{"formula": "AlAg", "sg": "C2/m", "case": "+1% biaxial strain in the (100) plane", "xc": "PBE", "longest distance from Ag to its first shell of neighbours [Å]": 3.018, "strain normal to the (100) plane [%]": -1.477}
{"formula": "Ag2PbSnS4", "sg": "C2/m", "case": "+0.8% uniaxial strain along [100]", "xc": "PBEsol", "longest distance from Ag to its first shell of neighbours [Å]": 2.721, "mean transverse strain [%]": -0.280}